formula & symmetry & functional & ρ$_{calc}$ [g/cm3] & ΔE vs. competing phases [meV atom⁻¹] & energy of cohesion [eV per atom] & DOS at the Fermi level [per eV per atom] \\
\hline
Ruddlesden–Popper bilayer strontium ruthenate & No. 139 & DFT-r2SCAN & 6.08 & 6 & 5.37 & 0.17 \\